Calculated properties

Crystal	Space group	Theory	Result
OsCrCsO<sub>6</sub>	P312, #149	r²SCAN	electron density of states mass 12 m_e; effective density of conduction states at 300 K 1.1e+21 per cm³; distance to the next conduction band of its spin 0.00 eV; hole mass 3.1 m_e; hole density of states mass 6.1 m_e; effective density of valence states at 300 K 3.8e+20 per cm³
(C4H6O4)(CH4N2S)2	P-1	r²SCAN+rVV10	electron density of states mass 8.8 m_e; effective density of conduction states at 300 K 6.6e+20 per cm³; distance to the next conduction band 1.49 eV; hole mass 3.3 m_e; hole density of states mass 8.0 m_e; effective density of valence states at 300 K 5.6e+20 per cm³
CuTaS3	Pnma	r²SCAN	electron density of states mass 2.8 m_e; effective density of conduction states at 300 K 1.2e+20 per cm³; distance to the next conduction band 0.00 eV; hole mass 1.6 m_e; hole density of states mass 3.4 m_e; effective density of valence states at 300 K 1.6e+20 per cm³
PaCsAs<sub>2</sub>	R-3m, #166	r²SCAN+rVV10	electron density of states mass 12 m_e; effective density of conduction states at 300 K 1e+21 per cm³; distance to the next conduction band 0.10 eV; hole mass 1.3 m_e; hole density of states mass 7.8 m_e; effective density of valence states at 300 K 5.4e+20 per cm³